Crystal & Case & Theory & Remark & Result \\
\hline
Pb at the Σ9 (114)[1-10] symmetric tilt grain boundary in bcc Mo & one solute atom per 0.84 nm² & r2SCAN & not checked against measurements & free-surface segregation energy, ΔE$_{seg}$^FS, relative to substitutional solute in bulk Mo, with the solute where cleavage leaves it (negative = segregation favored) -3.68 eV \\
Ru at the coincidence interface of Mo(110) with Ru(0001) & 1 solute per 1.05 nm², 15:16 surface unit cell match, twist angle 24.7°, Ru strain 3% and 0.9% & r2SCAN & not checked against measurements; an idealized interface, with no sites tried inside the Ru & ΔE$_{seg}$^s, bulk Mo substitutional site → Mo fracture surface (negative if segregation is favored) -0.60 eV \\
Ga at the Mo(110)/TiN(001) coincidence interface & interfacial solute density of one atom per 0.84 nm², 12:10 surface cells in coincidence at 26.2°, TiN side strained by -1.9% and -4.1% & r2SCAN & not checked against measurements; an idealized interface, with no sites tried inside the TiN; the fracture surfaces are metastable & ΔE$_{seg}$^s, bulk Mo substitutional site → Mo fracture surface (negative if segregation is favored) -2.47 eV \\